formula & symmetry & case & functional & remark & result \\
\hline
cubic Ni & Fm-3m & substitutional vanadium dopant & RPBE & this method missed its lab check & relaxation volume ΔV_rel 1.2 Å3; slope of the defect formation energy versus biaxial strain in the (111) plane (tensile positive) -19 meV/%; dE_f/dε (uniaxial stress ∥ [100], tensile ε > 0) -4 meV/% \\
O interstitial in amorphous In-Ga-O (In:Ga = 1:5) & - & site whose q = 0 optimized structure is a peroxide, cation distances 1.89 Å (Ga) and 2.19 Å (In) for one O, 1.92 and 1.99 Å (both Ga) for the other & HSE06 (relaxed in HSE06) & a learned potential made the glass; not checked against measurements, and a related check on crystals missed; one site in one model & ε(0/−2) − Ev 1.67 eV \\
gas-phase ion-pair formation e⁻ + PMe2(SMe) → PMe(SMe)⁺ + CH3⁻ + e⁻ & - & - & PBE0-D3(BJ)//ωB97X-D3(BJ) & not checked against measurements & thermochemical threshold at 0 K 10.03 eV \\
one K atom on free-standing monolayer h-BN with a single B vacancy & - & - & HSE06+rVV10 on r²SCAN+rVV10 geometries & the same calculation in r2SCAN+rVV10 missed its lab check & binding energy at the most stable site, relative to the free atom (positive = bound) 4.17 eV; ETS − E_free atom for penetration through the sheet 1.65 eV; energy at the most stable site relative to an adatom on the pristine sheet -3.98 eV; relative energy of the pass-through transition state (zero: adatom on pristine sheet) 1.84 eV \\
(10-10) slab in vacuum with 6 cation layers cleaved from bulk wurtzite GaN (space group P6_3mc) & - & 2×1 supercell, 2 H2O adsorbed on each surface per 33 Å² cell & r²SCAN+rVV10 & the same calculation in HSE06 missed its lab check; sensitive to the arrangement of H; the k-mesh can miss a band edge & ionisation energy I from bulk Ev (mean of top and bottom faces) 6.43 eV \\
reaction Rh(CO)* → Rh* + CO* on Si-terminated MnP-type RhSi(011) (axes b < a < c) & - & - & rev-vdW-DF2 & - & breaking Rh-C bond distance at the TS 2.69 Å; ν_imag of the transition state (magnitude, slab frozen) 41 cm⁻¹; Bader charge on the adsorbate in the transition state (net) -0.64 e; ZPE difference between transition state and initial state -0.02 eV \\
wz-GaN with a cation-site Sc concentration of 8.33% & - & (0001) film, -3% biaxial strain, Ga44Sc4N48 SQS cell, homogeneous polarization switching via the h-BN-like structure & DFT (PBEsol) & - & spontaneous polarization Ps (half the switched charge along c) 143.3 μC/cm² \\
SnO2 (P42/mnm) with Ce on 4.17% of the Sn sites (1.1×10²¹ cm⁻³) & - & periodic array of neutral dopants, at the undoped r2SCAN lattice, no spin-orbit coupling & r2SCAN meta-GGA & not checked against measurements & mean energy of the Ce f level in the conduction band (above the valence band edge) 2.78 eV; bottom of the Ce f level in the conduction band (above the valence band edge) 2.37 eV; top of the Ce f level in the conduction band (above the valence band edge) 3.4 eV; filling of the Ce f level in the conduction band 0.0 %; share on Ce of the Ce f level in the conduction band 92 % \\
amorphous In-Ga-Zn oxide (In:Ga:Zn = 2:1:1) & - & In atom (neighbours O at 2.16, 2.21, 2.22, 2.24, 2.25 and 2.29 Å; nearest metal Ga at 3.13 Å; 4.91 Å from the defect) at an O vacancy (charge +1; the missing O was bonded to 1 In, 1 Ga and 1 Zn; nearest metals Zn at 1.7 Å, Ga at 2.0 Å, In at 2.2 Å, Ga at 2.8 Å and Zn at 3.5 Å) & r2SCAN meta-GGA & not checked against measurements; a learned potential made the glass; it may ionize in a larger cell; this method's Ga and In couplings were 30 to 70% too small in two measured radicals; the isotropic part lacks core polarization; this form is never the stable one in HSE06 & ¹¹⁵In isotropic hyperfine coupling constant 51.0 MHz; ¹¹⁵In A-tensor principal value (smallest by absolute value) 49.5 MHz; A_mid(¹¹⁵In) (hyperfine principal value of intermediate magnitude) 49.8 MHz; principal value of A(¹¹⁵In) with the largest magnitude 53.6 MHz \\
amorphous HfO2 with 6.7 OH per nm² & - & reaction O-[C4H12NSi]* + HfI4 → O-HfI3* + [C4H12NSi]I at a full inhibitor layer of bis(dimethylamino)dimethylsilane (bound by SiMe2(NMe2)2 + H* → SiC4H12N* + C2H7N; 1.7 per nm²), 1.19 nm² cell & r²SCAN+rVV10 & an unconfirmed saddle; one patch of a glass that a learned potential made & Bader partial charge on the reacting O atom in the transition-state structure -1.37 e; Bader partial charge on the reacting Si atom in the transition-state structure 2.81 e; Bader partial charge on the reacting Hf atom in the transition-state structure 2.21 e; Bader partial charge on the reacting I atom in the transition-state structure -0.49 e \\
reaction AlCl2(OH2)(g) + e⁻ → AlCl2⁻(g) + H2O⁺(g) + e⁻ & - & - & r²SCAN-D4//ωB97X-D3(BJ) & not checked against measurements & thermochemical threshold at 0 K 11.12 eV \\
N dangling bond (backed by two Si) near the interface of SiO2 on Si3N4 (model 2) & - & distance from interface 2 into the amorphous Si3N4: 1.2 Å & HSE06 hybrid DFT & one site in one model & net spin moment of the cell at charge 0 1 μ_B; shortest bond length of the N atom, to Si, charge state 0 1.722 Å; atomic charge of N in the intrinsic atomic orbital basis, charge state 0 -0.83 e; maximum Hirshfeld spin moment on a single atom (N), charge state 0 0.64 μ_B \\
an isolated pair of neutral N and As atoms & - & lowest electronic state found, spin-unrestricted & scalar-relativistic r²SCAN & - & 2M_S at R = 0.4 Å 0.00; 2M_S at R = 0.5 Å 2; 2M_S at R = 0.6 Å 2; 2M_S at R = 0.7 Å 2; 2M_S at R = 0.8 Å 0.00; 2M_S at R = 0.9 Å 0.00 \\
β-Si3N4(0001) covered with NH2 (6.0 nm⁻²) and NH (6.0 nm⁻²) & - & band of the Si-N stretch of NH2 bonded to Si (mixed with the motion of the slab's own bonds; one mode per cell) at the reacting site before the step N-H* + SiMe3Cl → N-SiMe3* + HCl, 1.5 nm² surface cell & DFT (PBEsol) & not checked against measurements & IR intensity per cell with the field normal to the surface 18 km/mol \\
(2×2) phase of fcc-site O on Ir(111) at 1/4 ML coverage & - & C atom (bonded to 2 F, and to Ir of the surface) of intact adsorbed CF2, adsorbate coverage of 0.98 per nm² & RPBE ΔSCF on r²SCAN+rVV10 geometries & not checked against measurements; at best metastable, as a reacted form is lower & carbon 1s core-electron binding energy shift (ΔCEBE) from C bonded to 2 F in gaseous CF2, after addition of the work function of the surface without adsorbate -4.89 eV \\
LaF3(0001) & - & reaction La(CH3)2* + F* + Al(CH3)3(g) → La(CH3)3* + AlF(CH3)2(g) at a top La atom (originally bonded to 9 F), 1.33 nm² cell & r²SCAN+rVV10 & not checked against measurements & reaction energy for uptake of the ligand 1.34 eV \\
cubic CdTe & F-43m & antiphase boundary with (110) as its boundary plane, after lateral rigid-body translation from the ideal structure, 2% in-plane biaxial tensile strain & LDA on r²SCAN geometries & not checked against measurements & planar fault energy 880 mJ/m² \\
an isolated pair of neutral Zr and Hg atoms & - & lowest electronic state found, spin-unrestricted & scalar-relativistic r²SCAN & - & 2M_S at R = 0.35 Å 0.00; 2M_S at R = 0.4 Å 4; 2M_S at R = 0.5 Å 4; 2M_S at R = 0.6 Å 4; 2M_S at R = 0.7 Å 4; 2M_S at R = 0.8 Å 2 \\
the gas-phase reaction CH3CH2SH + Si(OCH3)(OSiH3)3 → CH3OH + Si(OSiH3)3(SCH2CH3) & - & second reactant: a molecular model of a methoxy group; surface modeled: silica & ωB97X-D3(BJ) & - & entropy of reaction at 298 K and 1 bar -31.7 J/(mol K); zero-point energy difference (products minus reactants) 5.9 kJ/mol \\
gas-phase abstraction Cu(iPr-amd) + CH3 → Cu(CH3CH(CH3)NC(CH3)NC(CH3)CH3) + CH4 & - & iPr-amd: N,N'-diisopropylacetamidinate & ωB97X-D3(BJ) & - & length of the first reactant's carbon–hydrogen bond undergoing reaction 1.11 Å; Mayer bond index for the C-H bond that reacts in the first reactant 0.90; Hirshfeld partial charge on the Cu atom of the first reactant 0.36 e; net atomic charge on the first reactant's reaction-site C from Hirshfeld population analysis -0.01 e \\
second intermediate in the aqueous cleavage of the Si-O bond of SiF3-OH by OH⁻ & - & 3 further explicit waters, etchant at 1 mol/L, associative path; at this point: adduct & ωB97M-V/SMD//B3LYP-D4 & - & Si–O(leaving group) Wiberg bond index 0.57; IAO net charge q(Si) of the central atom 1.94 e; intrinsic atomic orbital (IAO) charge of the departing oxygen -0.90 e \\
Ti(OiPr)4 adsorbed on fluorinated α-Al2O3(0001), with 15.3 bridging F per nm² & - & molecular adsorbate, areal density 0.73 nm⁻² & r²SCAN+rVV10 & - & q_ads (Bader, net) 0.04 e; adsorbate-induced shift of the vacuum level -0.39 eV \\
the gas-phase addition WOF4 + BH3 → WH(BH2O)F4 & - & - & transition-state theory with Eckart tunneling on PW6B95-D3(BJ)//ωB97X-D3(BJ) & not checked against measurements; overstated, as the saddle lies below the reactants; may be far slower at low pressure & log₁₀ of the rate coefficient in cm³ molecule⁻¹ s⁻¹ at 100 °C in the high-pressure limit -12.7; log₁₀ of the rate coefficient in cm³ molecule⁻¹ s⁻¹ at 200 °C in the high-pressure limit -12.7; log₁₀ of the rate coefficient in cm³ molecule⁻¹ s⁻¹ at 300 °C in the high-pressure limit -12.8; log₁₀ of the rate coefficient in cm³ molecule⁻¹ s⁻¹ at 400 °C in the high-pressure limit -12.7 \\
the reaction Rh(cod)(Cp)* → Rh(cyclo[CCHCHCHCH])(cod)* + H* on Rh(111) precovered with 3.8 NH per nm² & - & 1.57 nm² cell, cod: 1,5-cyclooctadiene & optB88-vdW//rev-vdW-DF2 & the same calculation in rev-vdW-DF2 missed its lab check on clean surfaces' barriers; any barrier to entering the layer is left out & saddle-point energy with respect to the gaseous reactant -0.85 eV \\
zinc-blende SiGe & - & Ta_i defect, ordered alloy, lowest-energy configuration along the migration path & DFT (PBEsol) & not checked against measurements & lowest eigenvalue of the elastic dipole tensor in charge state 0 (positive for lattice expansion) 3.6 eV; intermediate eigenvalue of the elastic dipole tensor in charge state 0 (positive for lattice expansion) 3.6 eV; largest eigenvalue of the defect force-dipole tensor at charge 0 (positive when the defect expands the lattice) 4.8 eV \\
amorphous ternary oxide containing indium and zinc in a mole ratio of 1 to 2 & - & O atom (bonded to 1 In and 2 Zn at 1.97 to 2.05 Å), sample 2, generated by quenching, no defect introduced & r²SCAN with semicore states & such values missed their lab check; a learned potential made the glass; the sign means little, as η is near 1 & ¹⁷O C_Q -3.34 MHz \\
O vacancy near the amorphous SiO2/amorphous InGaZnO4 interface (model 2) & - & distance to interface 2 = 1.8 Å, in a-SiO2, neighbors 1 × In, 1 × Si, EF − E_VBM(a-InGaZnO4) = 0, μ from the O2 molecule & r2SCAN meta-GGA & one site in one model; not checked against measurements & defect formation energy in charge state +1 3.19 eV; defect formation energy in charge state 0 4.67 eV \\
a 5-atom Ta cluster on bare TaC(100) & - & lowest form found, unreacted with the surface & DFT (PBEsol) & the same calculation in r2SCAN+rVV10 missed its lab check; rests on an intact structure that is metastable against reacting with the surface & fragmentation energy into adsorbed clusters of 3 and 2 atoms 2.79 eV \\
bare Si(100), with buckled dimers (p(2×2)) & - & C atom (in C2F3O2; bonded to 3 F and C) of reacted CF3COOH (split into C2F3O2 (on Si) and H (on Si)), coverage 0.85 per nm² & r²SCAN+rVV10 & other products may be lower & shortest C–F bond length 1.33 Å; maximum bond distance r_max(C–F) 1.35 Å; d_C-C 1.52 Å; height above the topmost non-hydrogen atom of the adsorbate-free surface 2.4 Å \\
methylated amorphous SiO2 as a model for SiOCH, with 2.8 Si–CH3 nm⁻² and 1.4 OH nm⁻² & - & reaction [C4H9O3P]H* + MoO2Cl2 → [C4H9O3P]MoO2Cl* + HCl at a full inhibitor layer of butylphosphonic acid (bound by BuPO3H2 + OH* → PC4H10O3* + H2O; 0.7 per nm²), surface cell area 1.45 nm² & optB88-vdW//r²SCAN+rVV10 & not checked against measurements; one patch of a glass that a learned potential made; the slab may have a lower form & ΔE, separated reactants → separated products -0.19 eV \\
solid Zr(C8H13O3)4 (C8H13O3 has SMILES CC([O-])=CC(=O)OC(C)(C)C) & - & I41/a phase, molecular solid, 2 formula units in each primitive cell & rev-vdW-DF2 & this method missed its lab check on differences between like compounds & Δ_subE_ZPE -5.4 kJ/mol \\
wurtzite AlN & P63mc & Be on Al's site, charge -1, no free-carrier scattering, 1e20 defects/cm³ & HSE06 (partly with r²SCAN force constants) + T-matrix and Boltzmann transport & the same calculation in r2SCAN missed its lab check on dopants that give free carriers; the defect's scattering is probably a little low & in-plane (⊥ c) lattice thermal conductivity at 300 K 267 W/(m·K); lattice thermal conductivity along the c axis at 300 K 244 W/(m·K) \\